Calculated properties

Task: estimate the DFT-r2SCAN result for Sn5As6 (P-3m1).
Answer: calculated energy band gap 0.0 eV

Task: estimate the DFT-r2SCAN result for monoclinic Mo3OsPt2 (P2_1/m, No. 11).
Answer: mass density 16.03 g cm⁻³, energy relative to competing phases -29 meV/atom, cohesion energy 6.31 eV/atom and DOS at the Fermi level 0.54 per eV per atom

Q: What does DFT-r2SCAN give for triclinic Sr6Te2O13 (P1, No. 1)?
A: The ΔHf is -2.4 eV/atom.

Q: What does DFT-r2SCAN give for hexagonal KGd2H2Se2 (P6_3/mmc, No. 194) (remark: the magnetic order is undecided)?
A: The net magnetic moment μ is 2.1 μB per atom.

Task: estimate the an estimate of Ce³⁺'s light (r2SCAN+U ΔSCF and a learned potential's force constants) result for trigonal Ba7AgGa5Se15 (P31c, No. 159).
Answer: estimated Stokes shift of the Ce³⁺ emission 0.20 eV and estimated spectral width of each of the two luminescence bands of trivalent cerium at 300 K 169 meV

Q: What does DFT-r2SCAN give for orthorhombic NdMg2Ni (Cmcm, No. 63) (remark: 4f moments left out)?
A: The net magnetic moment μ is 0.0 μB per atom.

Q: What does r2SCAN+rVV10 give for Cs4In3AlSi2P8 (P222)?
A: The ΔHf is -0.6 eV/atom.

Task: estimate the DFT-r2SCAN result for monoclinic TiIrO4 (Pc, No. 7).
Answer: V/N 11 Å3/atom